Relaxed structures from a DFT study of Rh on Nb's site at the 1/2⟨111⟩ screw dislocation in Nb (Im-3m)

They can include metastable forms and reference structures, such as a clean host or a free molecule. Learned potentials proposed many of the starting structures, and made any amorphous part.

The defect in the dipole's cell (Nb404Rh), relaxed in PBEsol with the first 222 atoms held:
405
Lattice="20.0833 -20.8592 1.4861 20.0833 20.8592 -1.4861 0 0 8.5031" pbc="T T T"
Nb 34.175 3.365 -0.151
Nb 6.013 5.881 -0.106
Nb 15.473 -1.025 0.122
Nb 30.237 1.029 0.224
Nb 10.142 3.651 0.221
Nb 30.234 5.734 0.209
Nb 27.484 -3.616 0.392
Nb 11.457 -8.085 0.644
Nb 11.462 -3.385 0.558
Nb 32.935 1.031 0.701
Nb 8.775 1.329 0.714
Nb 36.821 3.387 0.676
Nb 4.669 3.598 0.686
Nb 26.17 -1.316 1.019
Nb 18.139 -1.093 1.017
Nb 32.847 5.721 0.962
Nb 8.76 5.883 1.038
Nb 22.065 -3.538 1.114
Nb 18.024 -5.757 1.225
Nb 31.607 -1.334 1.165
Nb 7.447 -1.036 1.178
Nb 18.022 -15.104 1.255
Nb 22.016 -12.722 1.275
Nb 18.009 -10.43 1.293
Nb 22.019 -8.134 1.258
Nb 26.105 -5.878 1.344
Nb 14.088 -3.372 1.294
Nb 28.92 3.38 1.321
Nb 26.103 -10.428 1.428
Nb 14.072 -8.076 1.438
Nb 14.071 -12.788 1.451
Nb 35.56 1.017 1.526
Nb 3.401 1.272 1.47
Nb 10.148 -5.739 1.67
Nb 30.24 -3.655 1.658
Nb 10.145 -1.034 1.655
Nb 7.389 3.617 1.793
Nb 20.811 -1.182 1.946
Nb 31.551 3.379 1.945
Nb 20.809 -19.681 2.008
Nb 31.542 8.079 2.007
Nb 20.682 -5.812 2.14
Nb 24.762 -3.595 2.12
Nb 16.736 -3.391 2.119
Nb 28.871 -1.329 2.136
Nb 12.847 -1.041 2.131
Nb 20.678 -15.047 2.173
Nb 20.67 -10.429 2.211
Nb 16.691 -12.777 2.273
Nb 24.733 -12.705 2.3
Nb 24.736 -8.151 2.282
Nb 16.692 -8.084 2.259
Nb 12.761 -5.727 2.421
Nb 38.224 1.089 2.424
Nb 6.077 1.315 2.434
Nb 12.764 -10.432 2.472
Nb 28.852 -5.884 2.488
Nb 27.535 1.036 2.581
Nb 11.511 1.324 2.578
Nb 34.175 3.365 2.683
Nb 6.013 5.881 2.729
Nb 8.831 -3.384 2.768
Nb 23.49 -1.273 2.89
Nb 19.394 -3.457 3.008
Nb 15.473 -1.025 2.956
Nb 30.234 5.734 3.043
Nb 19.392 -17.403 3.054
Nb 19.336 -8.107 3.14
Nb 23.378 -5.862 3.127
Nb 30.237 1.029 3.058
Nb 10.142 3.651 3.055
Nb 15.39 -15.137 3.239
Nb 23.371 -14.994 3.162
Nb 19.334 -12.752 3.156
Nb 23.37 -10.428 3.205
Nb 15.388 -5.726 3.211
Nb 27.484 -3.616 3.227
Nb 15.38 -10.431 3.275
Nb 27.473 -12.699 3.39
Nb 27.478 -8.159 3.373
Nb 11.462 -3.385 3.392
Nb 11.457 -8.085 3.478
Nb 32.935 1.031 3.535
Nb 8.775 1.329 3.548
Nb 36.821 3.387 3.51
Nb 4.669 3.598 3.52
Nb 32.847 5.721 3.796
Nb 22.065 -3.538 3.949
Nb 26.17 -1.316 3.853
Nb 18.139 -1.093 3.851
Nb 8.76 5.883 3.872
Nb 22.059 -17.322 4
Nb 31.607 -1.334 3.999
Nb 7.447 -1.036 4.012
Nb 18.022 -15.104 4.089
Nb 22.016 -12.722 4.109
Nb 18.009 -10.43 4.128
Nb 22.019 -8.134 4.092
Nb 18.024 -5.757 4.059
Nb 14.088 -3.372 4.128
Nb 26.105 -5.878 4.179
Nb 28.92 3.38 4.155
Nb 14.071 -12.788 4.286
Nb 26.103 -10.428 4.262
Nb 14.072 -8.076 4.272
Nb 3.401 1.272 4.305
Nb 35.56 1.017 4.36
Nb 10.148 -5.739 4.504
Nb 30.24 -3.655 4.492
Nb 10.145 -1.034 4.489
Nb 7.389 3.617 4.627
Nb 20.809 -19.681 4.843
Nb 20.811 -1.182 4.78
Nb 31.551 3.379 4.78
Nb 31.542 8.079 4.841
Nb 20.678 -15.047 5.007
Nb 20.67 -10.429 5.046
Nb 20.682 -5.812 4.975
Nb 24.762 -3.596 4.954
Nb 16.736 -3.391 4.953
Nb 28.871 -1.329 4.97
Nb 12.847 -1.041 4.966
Nb 16.691 -12.777 5.107
Nb 24.733 -12.705 5.135
Nb 24.736 -8.151 5.116
Nb 16.692 -8.084 5.093
Nb 12.764 -10.432 5.306
Nb 28.852 -5.884 5.322
Nb 12.761 -5.727 5.255
Nb 38.224 1.089 5.258
Nb 6.077 1.315 5.268
Nb 27.535 1.036 5.416
Nb 11.511 1.324 5.412
Nb 34.175 3.365 5.518
Nb 8.831 -3.384 5.602
Nb 6.013 5.881 5.563
Nb 23.49 -1.273 5.725
Nb 19.394 -3.457 5.843
Nb 15.473 -1.025 5.79
Nb 19.392 -17.404 5.888
Nb 30.237 1.029 5.892
Nb 10.142 3.651 5.89
Nb 30.234 5.734 5.878
Nb 23.371 -14.994 5.996
Nb 19.334 -12.752 5.99
Nb 23.37 -10.427 6.039
Nb 19.336 -8.107 5.975
Nb 23.378 -5.862 5.961
Nb 15.388 -5.726 6.045
Nb 15.39 -15.137 6.073
Nb 15.38 -10.431 6.11
Nb 27.484 -3.616 6.061
Nb 27.473 -12.699 6.225
Nb 27.478 -8.159 6.207
Nb 11.462 -3.385 6.226
Nb 11.457 -8.085 6.313
Nb 36.821 3.387 6.344
Nb 32.935 1.031 6.37
Nb 8.775 1.329 6.382
Nb 4.669 3.598 6.355
Nb 32.847 5.721 6.63
Nb 26.17 -1.316 6.688
Nb 18.139 -1.093 6.686
Nb 8.76 5.883 6.706
Nb 22.059 -17.322 6.834
Nb 22.065 -3.538 6.783
Nb 31.607 -1.334 6.833
Nb 7.447 -1.036 6.847
Nb 18.022 -15.104 6.923
Nb 22.016 -12.722 6.943
Nb 22.019 -8.134 6.926
Nb 18.024 -5.757 6.894
Nb 18.009 -10.43 6.962
Nb 26.105 -5.878 7.013
Nb 14.088 -3.372 6.962
Nb 28.92 3.38 6.99
Nb 14.071 -12.788 7.12
Nb 26.103 -10.428 7.097
Nb 14.072 -8.075 7.106
Nb 3.401 1.272 7.139
Nb 35.56 1.017 7.195
Nb 10.148 -5.739 7.339
Nb 30.24 -3.655 7.327
Nb 10.145 -1.034 7.324
Nb 7.389 3.617 7.461
Nb 20.811 -1.182 7.614
Nb 31.551 3.379 7.614
Nb 20.809 -19.681 7.677
Nb 31.542 8.079 7.675
Nb 20.678 -15.047 7.841
Nb 20.682 -5.812 7.809
Nb 24.762 -3.595 7.789
Nb 16.736 -3.391 7.787
Nb 28.871 -1.329 7.804
Nb 12.847 -1.041 7.8
Nb 16.691 -12.777 7.942
Nb 20.67 -10.429 7.88
Nb 16.692 -8.084 7.927
Nb 24.733 -12.705 7.969
Nb 24.736 -8.151 7.951
Nb 12.764 -10.432 8.14
Nb 12.761 -5.727 8.089
Nb 38.224 1.089 8.092
Nb 6.077 1.315 8.103
Nb 28.852 -5.884 8.157
Nb 11.511 1.324 8.247
Nb 27.535 1.036 8.25
Nb 8.831 -3.384 8.437
Nb 23.49 -1.273 8.559
Nb 19.392 -17.403 8.723
Nb 19.394 -3.457 8.677
Nb 23.371 -14.994 8.831
Nb 19.334 -12.752 8.824
Nb 19.336 -8.107 8.809
Nb 23.378 -5.862 8.795
Nb 15.39 -15.137 8.907
Nb 15.38 -10.431 8.944
Nb 23.37 -10.427 8.874
Nb 15.388 -5.726 8.88
Nb 27.478 -8.159 9.042
Nb 27.473 -12.699 9.059
Nb 22.059 -17.322 9.669
Nb 20.988 17.394 -1.176
Nb 11.531 10.426 -0.655
Nb 27.611 10.428 -0.589
Nb 23.671 8.088 -0.377
Nb 15.661 8.155 -0.4
Nb 15.664 12.692 -0.417
Nb 23.672 12.764 -0.392
Nb 19.699 5.827 -0.26
Nb 19.709 10.424 -0.3
Nb 19.704 15.024 -0.291
Nb 23.644 3.392 -0.242
Nb 15.623 3.594 -0.239
Nb 19.572 1.182 -0.067
Nb 19.574 19.672 -0.13
Nb 10.149 8.155 0.206
Nb 36.982 -1.279 0.41
Nb 4.822 -1.023 0.352
Nb 26.299 8.076 0.445
Nb 26.299 12.779 0.431
Nb 14.285 5.877 0.536
Nb 14.281 10.424 0.45
Nb 26.292 3.369 0.585
Nb 18.369 8.143 0.629
Nb 22.354 10.425 0.59
Nb 18.372 12.704 0.612
Nb 22.357 15.097 0.622
Nb 22.356 5.755 0.651
Nb 18.325 17.308 0.714
Nb 31.626 -5.891 0.842
Nb 18.319 3.543 0.765
Nb 7.531 -5.728 0.919
Nb 22.242 1.09 0.862
Nb 14.214 1.314 0.86
Nb 35.716 -3.607 1.195
Nb 3.56 -3.397 1.202
Nb 28.921 8.08 1.237
Nb 12.911 8.157 1.339
Nb 12.916 12.691 1.322
Nb 24.979 10.427 1.447
Nb 12.899 3.614 1.488
Nb 24.987 5.727 1.502
Nb 17.036 10.423 1.514
Nb 24.985 15.126 1.474
Nb 17.013 5.873 1.592
Nb 21.026 8.125 1.577
Nb 21.028 12.726 1.562
Nb 17.02 14.974 1.558
Nb 10.145 -10.432 1.684
Nb 30.237 -8.16 1.674
Nb 20.989 3.46 1.702
Nb 20.992 17.392 1.656
Nb 24.908 1.022 1.756
Nb 16.894 1.272 1.824
Nb 34.377 -5.889 1.988
Nb 6.206 -3.373 2.03
Nb 11.535 5.882 2.226
Nb 11.534 10.425 2.183
Nb 27.613 10.427 2.242
Nb 34.307 -1.323 2.279
Nb 2.159 -1.095 2.29
Nb 27.617 5.725 2.294
Nb 15.658 8.154 2.431
Nb 15.661 12.692 2.413
Nb 23.671 12.763 2.439
Nb 28.858 -10.43 2.533
Nb 23.672 8.089 2.453
Rh 19.706 10.424 2.498
Nb 19.701 15.027 2.538
Nb 23.643 3.393 2.595
Nb 15.623 3.595 2.591
Nb 19.697 5.824 2.57
Nb 8.836 -8.084 2.709
Nb 19.574 19.672 2.704
Nb 19.571 1.183 2.767
Nb 32.995 -3.624 2.922
Nb 10.151 8.156 3.04
Nb 36.983 -1.28 3.244
Nb 4.822 -1.024 3.186
Nb 26.303 8.076 3.279
Nb 14.296 10.424 3.285
Nb 26.304 12.778 3.266
Nb 26.291 3.371 3.418
Nb 14.284 5.874 3.372
Nb 18.374 8.157 3.446
Nb 22.335 10.426 3.409
Nb 18.376 12.691 3.43
Nb 22.348 5.771 3.483
Nb 22.35 15.081 3.455
Nb 18.323 17.31 3.548
Nb 18.317 3.541 3.599
Nb 31.626 -5.89 3.677
Nb 22.241 1.092 3.695
Nb 14.213 1.312 3.696
Nb 7.531 -5.729 3.753
Nb 35.716 -3.606 4.026
Nb 3.559 -3.398 4.039
Nb 28.924 8.081 4.071
Nb 12.913 8.158 4.174
Nb 12.917 12.692 4.157
Nb 12.898 3.612 4.322
Nb 24.985 5.731 4.336
Nb 17.027 10.423 4.336
Nb 24.998 10.427 4.275
Nb 24.984 15.123 4.308
Nb 17.005 5.858 4.422
Nb 21.035 8.116 4.399
Nb 21.036 12.735 4.384
Nb 17.011 14.989 4.388
Nb 10.15 -10.432 4.519
Nb 30.238 -8.161 4.507
Nb 20.987 3.464 4.537
Nb 20.99 17.389 4.492
Nb 24.907 1.023 4.591
Nb 16.893 1.27 4.658
Nb 34.375 -5.886 4.823
Nb 6.205 -3.375 4.863
Nb 11.531 10.426 5.014
Nb 34.305 -1.321 5.115
Nb 2.157 -1.097 5.123
Nb 27.617 5.726 5.127
Nb 11.534 5.881 5.06
Nb 27.613 10.428 5.079
Nb 15.667 12.693 5.242
Nb 23.673 8.095 5.284
Nb 15.664 8.154 5.26
Nb 19.709 10.425 5.304
Nb 23.674 12.757 5.27
Nb 28.857 -10.43 5.367
Nb 23.643 3.392 5.427
Nb 15.621 3.593 5.428
Nb 19.695 5.827 5.401
Nb 19.699 15.023 5.369
Nb 8.839 -8.084 5.542
Nb 19.573 19.671 5.539
Nb 19.57 1.183 5.601
Nb 32.994 -3.622 5.756
Nb 10.151 8.157 5.874
Nb 4.821 -1.026 6.021
Nb 36.982 -1.278 6.078
Nb 26.304 8.072 6.112
Nb 14.279 10.423 6.127
Nb 26.304 12.783 6.098
Nb 14.281 5.877 6.204
Nb 26.292 3.37 6.252
Nb 22.359 5.752 6.327
Nb 18.37 8.145 6.293
Nb 22.352 10.425 6.257
Nb 18.373 12.703 6.276
Nb 22.361 15.1 6.299
Nb 18.319 3.542 6.433
Nb 18.325 17.309 6.382
Nb 31.626 -5.889 6.511
Nb 22.242 1.091 6.529
Nb 14.212 1.31 6.53
Nb 7.531 -5.729 6.586
Nb 35.715 -3.604 6.862
Nb 3.561 -3.396 6.871
Nb 28.923 8.08 6.907
Nb 12.913 8.157 7.009
Nb 12.917 12.693 6.99
Nb 25.003 10.427 7.102
Nb 24.987 15.124 7.142
Nb 12.899 3.612 7.157
Nb 24.988 5.73 7.17
Nb 17.003 5.855 7.249
Nb 21.034 8.116 7.237
Nb 17.027 10.423 7.174
Nb 21.036 12.734 7.222
Nb 17.01 14.992 7.215
Nb 30.238 -8.161 7.341
Nb 10.149 -10.432 7.353
Nb 24.908 1.021 7.425
Nb 20.986 3.458 7.373
Nb 16.893 1.271 7.493
Nb 34.373 -5.889 7.654
Nb 6.206 -3.373 7.697
Nb 34.305 -1.32 7.95
Nb 11.534 5.883 7.894
Nb 2.158 -1.096 7.957
Nb 27.616 5.724 7.963
Nb 28.856 -10.43 8.202
Nb 8.839 -8.084 8.379
Nb 32.994 -3.623 8.592

The defect in the perfect supercell (Nb215Rh), relaxed in PBEsol with the first 36 atoms held:
216
Lattice="21.3781 0 -0.9448 12.0252 20.8283 0 0 0 8.5031" pbc="T T T"
Nb 8.017 9.257 0
Nb 12.025 11.571 0
Nb 24.05 13.886 0
Nb 20.042 16.2 0
Nb 10.689 9.257 0.945
Nb 6.681 11.571 0.945
Nb 18.706 13.886 0.945
Nb 22.714 16.2 0.945
Nb 9.353 6.943 1.89
Nb 9.353 11.571 1.89
Nb 21.378 13.886 1.89
Nb 21.378 18.514 1.89
Nb 8.017 9.257 2.834
Nb 12.025 11.571 2.834
Nb 24.05 13.886 2.834
Nb 20.042 16.2 2.834
Nb 10.689 9.257 3.779
Nb 6.681 11.571 3.779
Nb 18.706 13.886 3.779
Nb 22.714 16.2 3.779
Nb 9.353 6.943 4.724
Nb 9.353 11.571 4.724
Nb 21.378 13.886 4.724
Nb 21.378 18.514 4.724
Nb 8.017 9.257 5.669
Nb 12.025 11.571 5.669
Nb 24.05 13.886 5.669
Nb 20.042 16.2 5.669
Nb 10.689 9.257 6.614
Nb 6.681 11.571 6.614
Nb 18.706 13.886 6.614
Nb 22.714 16.2 6.614
Nb 9.353 6.943 7.558
Nb 9.353 11.571 7.558
Nb 21.378 13.886 7.558
Nb 21.378 18.514 7.558
Nb 21.364 0.024 -0.938
Nb 8.013 0.001 0
Nb 16.048 0.009 0.002
Nb 3.987 2.315 0.002
Nb 12.031 2.314 0.005
Rh 20.041 2.314 0.002
Nb 8.013 4.629 0.001
Nb 16.048 4.621 0.002
Nb 24.035 4.619 0
Nb 12.03 6.939 0.002
Nb 20.042 6.926 0.001
Nb 16.037 9.253 -0.002
Nb 24.048 9.252 0.001
Nb 20.043 11.566 0.001
Nb 8.019 13.889 0.001
Nb 16.033 13.885 -0.001
Nb 12.026 16.207 -0.002
Nb 28.062 16.205 0
Nb 16.026 18.518 -0.003
Nb 24.055 18.517 0.001
Nb 32.067 18.531 0.001
Nb 2.658 0.007 0.945
Nb 10.692 0 0.944
Nb 18.72 0.028 0.941
Nb 6.675 2.314 0.941
Nb 14.718 2.314 0.944
Nb 22.685 2.312 0.939
Nb 10.693 4.628 0.945
Nb 18.72 4.604 0.94
Nb 6.676 6.94 0.944
Nb 14.704 6.939 0.949
Nb 22.705 6.926 0.941
Nb 18.706 9.25 0.948
Nb 14.699 11.572 0.947
Nb 22.712 11.568 0.944
Nb 10.688 13.891 0.945
Nb 26.723 13.886 0.946
Nb 14.694 16.204 0.947
Nb 30.731 16.207 0.948
Nb 18.701 18.518 0.944
Nb 26.729 18.518 0.949
Nb 5.339 0.004 1.89
Nb 13.371 0.004 1.89
Nb 21.37 0.012 1.883
Nb 9.356 2.315 1.89
Nb 17.386 2.314 1.886
Nb 5.338 4.624 1.89
Nb 13.372 4.624 1.89
Nb 21.369 4.614 1.883
Nb 17.372 6.94 1.891
Nb 25.378 6.935 1.887
Nb 21.377 9.246 1.888
Nb 5.342 9.253 1.888
Nb 13.363 9.256 1.889
Nb 17.371 11.571 1.89
Nb 25.385 11.569 1.889
Nb 13.358 13.888 1.889
Nb 17.367 16.205 1.889
Nb 25.388 16.201 1.89
Nb 13.351 18.53 1.886
Nb 29.399 18.518 1.891
Nb 8.017 0.001 2.833
Nb 16.051 0.007 2.833
Nb 4.005 2.314 2.832
Nb 12.029 2.314 2.835
Nb 20.042 2.313 2.804
Nb 8.017 4.628 2.834
Nb 16.052 4.62 2.832
Nb 24.035 4.616 2.83
Nb 12.031 6.941 2.836
Nb 20.039 6.924 2.831
Nb 16.036 9.254 2.834
Nb 24.048 9.252 2.833
Nb 20.041 11.567 2.834
Nb 8.016 13.887 2.835
Nb 16.032 13.889 2.834
Nb 12.023 16.211 2.833
Nb 28.062 16.205 2.837
Nb 16.026 18.521 2.833
Nb 24.056 18.516 2.835
Nb 32.065 18.533 2.832
Nb 2.657 0.011 3.774
Nb 10.69 0 3.779
Nb 18.716 0.015 3.786
Nb 6.677 2.315 3.778
Nb 14.694 2.313 3.79
Nb 22.697 2.314 3.783
Nb 10.691 4.629 3.78
Nb 18.714 4.614 3.784
Nb 6.677 6.939 3.778
Nb 14.703 6.937 3.781
Nb 22.715 6.943 3.786
Nb 18.709 9.251 3.78
Nb 14.697 11.573 3.78
Nb 22.713 11.569 3.777
Nb 10.687 13.89 3.779
Nb 26.723 13.885 3.779
Nb 14.696 16.203 3.779
Nb 18.702 18.518 3.779
Nb 26.727 18.52 3.782
Nb 5.337 0.001 4.723
Nb 13.369 0.001 4.725
Nb 21.37 0.015 4.721
Nb 9.353 2.314 4.724
Nb 17.387 2.315 4.723
Nb 5.336 4.627 4.723
Nb 13.369 4.627 4.726
Nb 21.368 4.613 4.72
Nb 17.368 6.946 4.717
Nb 21.375 9.25 4.723
Nb 5.343 9.255 4.721
Nb 13.363 9.255 4.726
Nb 17.372 11.569 4.725
Nb 25.387 11.572 4.724
Nb 13.36 13.888 4.723
Nb 9.356 16.207 4.725
Nb 17.369 16.201 4.723
Nb 25.388 16.202 4.727
Nb 13.363 18.51 4.732
Nb 29.394 18.513 4.719
Nb 8.014 0 5.669
Nb 16.049 0.012 5.675
Nb 4.011 2.315 5.66
Nb 12.028 2.314 5.671
Nb 20.041 2.316 5.703
Nb 8.015 4.629 5.67
Nb 16.049 4.618 5.675
Nb 24.032 4.621 5.673
Nb 4.004 6.937 5.666
Nb 12.029 6.938 5.67
Nb 20.044 6.924 5.673
Nb 16.035 9.254 5.67
Nb 24.048 9.252 5.667
Nb 20.044 11.567 5.67
Nb 8.018 13.888 5.671
Nb 16.034 13.883 5.668
Nb 12.022 16.206 5.669
Nb 28.061 16.204 5.671
Nb 16.028 18.519 5.668
Nb 24.053 18.518 5.67
Nb 32.07 18.533 5.673
Nb 2.654 0.008 6.617
Nb 10.688 0.001 6.614
Nb 18.715 0.013 6.622
Nb 6.677 2.315 6.614
Nb 14.701 2.315 6.617
Nb 22.698 2.314 6.618
Nb 10.688 4.628 6.615
Nb 18.714 4.616 6.622
Nb 6.675 6.941 6.613
Nb 14.706 6.936 6.616
Nb 22.711 6.939 6.614
Nb 18.708 9.246 6.616
Nb 14.7 11.568 6.614
Nb 22.715 11.57 6.613
Nb 10.69 13.89 6.614
Nb 26.725 13.888 6.615
Nb 14.695 16.202 6.615
Nb 30.733 16.21 6.616
Nb 18.7 18.516 6.613
Nb 26.731 18.522 6.616
Nb 5.334 0.005 7.559
Nb 13.367 0.005 7.559
Nb 9.35 2.314 7.559
Nb 17.398 2.316 7.566
Nb 5.334 4.625 7.559
Nb 13.367 4.625 7.558
Nb 21.364 4.601 7.564
Nb 17.38 6.926 7.564
Nb 25.38 6.939 7.555
Nb 21.379 9.249 7.557
Nb 5.343 9.255 7.558
Nb 13.364 9.252 7.559
Nb 17.373 11.569 7.559
Nb 25.386 11.571 7.557
Nb 13.361 13.886 7.558
Nb 17.368 16.201 7.56
Nb 25.389 16.204 7.56
Nb 13.358 18.517 7.558
Nb 29.404 18.531 7.564
